Computed values

The reaction [C6H6N]* + Ru(cymene)(chd) → [C6H6N]Ru(cymene)* + chd (Ru(cymene)(chd) = (1,3-cyclohexadiene)(p-cymene)ruthenium) at a full inhibitor layer of aniline (bound by aniline → C6H6N* + ½ H2; 4.5 per nm²) on pristine TiN(100) (1.78 nm² cell, gas at 10 Pa) was studied in transition-state theory on optB88-vdW//r²SCAN+rVV10 (remark: not checked against measurements; from a constrained structure, not a true saddle; the final products' energy is unknown; with estimated vibrations), where its base-10 logarithm of the per-site net rate in s⁻¹ at 150 °C, assuming no competing reactions equals -69.2, its base-10 logarithm of the per-site net rate in s⁻¹ at 250 °C, assuming no competing reactions equals -56.5 and its base-10 logarithm of the per-site net rate in s⁻¹ at 350 °C, assuming no competing reactions equals -47.8. Within transition-state theory on ωB97M-V//r²SCAN+rVV10, bis(1-dimethylamino-2-propoxo)nickel adsorbed on methylated amorphous SiO2 with 2.8 Si-CH3/nm² and 1.4 OH/nm² (model of SiOCH) (1.45 nm² cell, gas at 10 Pa) (remark: not checked against measurements; one patch of a glass that a learned potential made; the slab may have a lower form) is found to have a log10 of the equilibrium fractional coverage of the molecular (non-dissociated) precursor state at 250 °C, ignoring its reactions of -2.2. Within transition-state theory on optB88-vdW//r²SCAN+rVV10, the reaction Hf(NEtMe)4 → C12H31HfN4* + H* (by C-H scission; Hf(NEtMe)4 = tetrakis(ethylmethylamido)hafnium) at a full inhibitor layer of aniline (bound by aniline → C6H6N* + ½ H2; 2.7 per nm²), less one molecule per cell, on pristine W(110) (1.48 nm² cell, gas at 10 Pa) (remark: not checked against measurements; an unconfirmed saddle; assumes that the H is carried off; with estimated vibrations) is found to have a base-10 logarithm of the per-site net rate in s⁻¹ at 150 °C, assuming no competing reactions of 3.1, a base-10 logarithm of the per-site net rate in s⁻¹ at 250 °C, assuming no competing reactions of 1.2 and a base-10 logarithm of the per-site net rate in s⁻¹ at 350 °C, assuming no competing reactions of -0.1. The reaction O-H* + MoCl5 → O-MoCl4* + HCl at a full inhibitor layer of aniline (bound by aniline + OH* → C6H6N* + H2O; 3.3 per nm²) on hydroxylated hexagonal La2O3(0001), with 10.0 OH per nm² (1.20 nm² cell) was studied in optB88-vdW//r²SCAN+rVV10 (remark: not checked against measurements; a surface atom is drawn up, over an unknown barrier; other bonds change too; the reference layer relaxed to a lower form; the slab has a lower form; the surface has many forms, and lower ones may exist), where its overall energy change of reaction from isolated reactants to isolated products equals -0.43 eV.